Q: What does r2SCAN give for a platinum dopant on a lithium site in LiNbO3-type lithium metatantalate?
A: The shortest Pt–O separation, defect charge +6 is 1.93 Å, the platinum displacement from the lattice site in the +6 charge state is 0.30 Å, the shortest Pt–O separation, defect charge +5 is 1.92 Å, the platinum displacement from the lattice site in the +5 charge state is 0.28 Å, the shortest Pt–O separation, defect charge +4 is 1.95 Å and the platinum displacement from the lattice site in the +4 charge state is 0.26 Å.

Task: estimate the HSE06 result for a platinum dopant on a niobium site in B-niobia (C2/c, no. 15) (remark: this charge state isn't settled).
Answer: shortest Pt–O separation, defect charge +3 1.82 Å and platinum displacement from the lattice site in the +3 charge state 0.30 Å

Task: estimate the r2SCAN result for a platinum dopant on a zirconium site in Pb2ZrTiO6 (lead zirconate titanate 50/50) (R3m, no. 160).
Answer: shortest Pt–O separation, defect charge 0 2.00 Å, platinum displacement from the lattice site in the 0 charge state 0.23 Å, shortest Pt–O separation, defect charge -4 1.99 Å and platinum displacement from the lattice site in the -4 charge state 1.27 Å